Computed values

- RuPbO3 (P63/mmc), keeping the BaRuO3 lattice: HSE06 net magnetic moment μ 0.27 μB/atom